Within optB88-vdW//rev-vdW-DF2, the MoSi2(10-11) surface reaction SiClF3* → SiF3* + Cl* (hexagonal crystal structure, Si-terminated slab) (remark: the same calculation in rev-vdW-DF2 missed its lab check) is found to have an activation barrier from the adsorbed reactant of 0.76 eV and an energy of the transition state relative to the gas-phase reactant of 0.39 eV.
the reaction CH2NHC* → CHNHC* + H* on Ru(10-11) was studied in RPBE//rev-vdW-DF2, where its activation barrier from the adsorbed reactant equals 0.49 eV.
Within r2SCAN+rVV10//rev-vdW-DF2, splitting of chemisorbed CH3NH into adsorbed CH3N and a hydrogen adatom on Al-terminated Al3Ta(110) (remark: the same calculation in rev-vdW-DF2 missed its lab check) is found to have an activation barrier from the adsorbed reactant of 1.51 eV.
Within rev-vdW-DF2, CH3NC* dissociation to CH2NC* + H* at the (110) surface of tungsten (remark: this method missed its lab check) is found to have an activation barrier from the adsorbed reactant of 0.89 eV.
Within RPBE//rev-vdW-DF2, the reaction MoO(acac)2(OH)* → MoO2(acac)2* + H* on Mo(321) (acac: acetylacetonate) is found to have an activation barrier from the adsorbed reactant of 0.42 eV.
SiI2CH2CHCH2* -> SiICH2CHCH2* + I* on PtSi(011) with Si termination, in the b < a < c setting was studied in rev-vdW-DF2 (remark: this method missed its lab check), where its activation barrier from the adsorbed reactant equals 0.19 eV.
CH3C* → CH2C* + H* on the Si-terminated C54-TiSi2(111) surface was studied in RPBE//rev-vdW-DF2, where its activation barrier from the adsorbed reactant equals 0.73 eV.
Within optB88-vdW//rev-vdW-DF2, splitting of chemisorbed CH3CH(CH3)NH into adsorbed CH3CH(CH3)N and a hydrogen adatom on Si-terminated CoSi2(111) (remark: the same calculation in rev-vdW-DF2 missed its lab check) is found to have an activation barrier from the adsorbed reactant of 1.50 eV.